* clean Mo(110) single-crystal surface, ordered monolayer of the amine C8H19N (R-NH2 → RNH2*, R = octyl), surface density 4.09 molecules per nm², 2 in each cell: r2SCAN+rVV10 on rev-vdW-DF2 geometries (remark: this kind of calculation missed its lab check; such changes were mostly too negative) coating-induced work function change -2.55 eV
* clean Cu(100) single-crystal surface, ordered monolayer of the phosphonic acid C6H7O3P (R-PO(OH)2 → RPO3H* + ½ H2, R = phenyl), surface density 5.26 molecules per nm², 2 in each cell: optB88-vdW on rev-vdW-DF2 geometries (remark: this kind of calculation missed its lab check; such changes were mostly too negative; noisy by about 0.05 eV; a proton has passed between the heads, so the equation gives their average form) coating-induced work function change -1.63 eV
* hydroxylated α-Al₂O₃(0001) surface with 15.3 bridging OH groups per nm², ordered monolayer of the silanetriol C12H28O3Si (O-H* + R-Si(OH)3 → O-Si(OH)2R* + H2O, R = dodecyl), surface density 5.11 molecules per nm², 1 in each cell: rev-vdW-DF2 (remark: this kind of calculation missed its lab check; such changes were mostly too negative; the silanes aren't cross-linked) work function change upon coating (vacuum level shift, no band bending) 0.99 eV
* bare (001)-oriented monoclinic HfO₂ surface, ordered monolayer of the carboxylic acid C12H24O2 (R-COOH → RCOO* + H*, R = undecyl, H* on a surface anion), surface density 3.79 molecules per nm², 1 in each cell: BEEF-vdW on rev-vdW-DF2 geometries (remark: this kind of calculation missed its lab check; such changes were mostly too negative; includes a rearrangement of the surface) work function change upon coating (vacuum level shift, no band bending) -1.68 eV